First-principles data

When CHOH on O/Ru(0001) at an O precoverage of 5.9 atoms/nm² (slab area 1.02 × 10⁻¹⁴ cm² per cell) is calculated with r2SCAN+rVV10//rev-vdW-DF2 (remark: the same calculation in rev-vdW-DF2 missed its lab check on clean surfaces; an adsorbed state may be short-lived), the ΔΔE_ads vs. clean surface (positive = weaker binding) is 0.03 eV. We ran r2SCAN+rVV10//rev-vdW-DF2 on HCOO adsorbed on Ir(111) precovered with hexafluoroacetylacetonate at 1.9 per nm² (1.61 nm² cell, hfac: hexafluoroacetylacetonate) (remark: the same calculation in rev-vdW-DF2 missed its lab check on clean surfaces; the clean surface's cell may differ in width) and found that its ΔΔE_ads vs. clean surface (positive = weaker binding) is -0.06 eV. We ran optB88-vdW//rev-vdW-DF2 on Si2H6 on Si-terminated CoSi2(111) pre-covered with 2.7 Cp nm⁻² (slab area 1.49 × 10⁻¹⁴ cm² per cell) (remark: the same calculation in rev-vdW-DF2 missed its lab check on clean surfaces; the search may have missed a lower arrangement of the layer; the clean surface's cell may differ in width) and found that its ΔΔE_ads vs. clean surface (positive = weaker binding) is -0.06 eV. We ran r2SCAN+rVV10//rev-vdW-DF2 on CH3CH2OH* on Rh(111) bearing 2.5 pre-adsorbed N,N′-dimethylacetamidinate (Me-amd) ligands per nm² (1.57 nm² cell, Me-amd: N,N'-dimethylacetamidinate) (remark: the same calculation in rev-vdW-DF2 missed its lab check on clean surfaces; the slab's lower magnetic state isn't used; the clean surface's cell may differ in width; it binds differently on the clean surface) and found that its ΔΔE_ads vs. clean surface (positive = weaker binding) is 0.01 eV.